Q: What does transition-state theory on RPBE//r2SCAN+rVV10 give for the reaction BH2* + H* → BH* + H2(g) (elimination from an adsorbed fragment; the group's H leaves with the other site's H) at the two atoms of one dimer (Ge-BH2 and Ge-H) on otherwise hydrogen-terminated Si(001) 2x1 surface (cell cross-section 2.36 nm² parallel to the surface) (remark: not checked against measurements; other bonds change too; the surface rearranged as it relaxed)?
A: The base-10 logarithm of the rate constant (s⁻¹) at 400 °C, with the start of the path as the reference state is 3.9, the base-10 logarithm of the rate constant (s⁻¹) at 600 °C, with the start of the path as the reference state is 6.4, the base-10 logarithm of the rate constant (s⁻¹) at 800 °C, with the start of the path as the reference state is 8.0 and the base-10 logarithm of the rate constant (s⁻¹) at 1000 °C, with the start of the path as the reference state is 9.1.

Task: estimate the r2SCAN meta-GGA result for the Σ3 (111)[1-10] symmetric tilt grain boundary in CsCl-type IrAl (32-site bicrystal supercell, smallest width 4.2 Å, 14 Å between boundaries, stretched along the boundary normal at 0 K with lateral dimensions fixed, 450 eV energy cutoff).
Answer: mean lateral stress (at the highest normal stress, tension positive) 17.9 GPa and shear stress on the boundary plane (at the highest normal stress) 0.0 GPa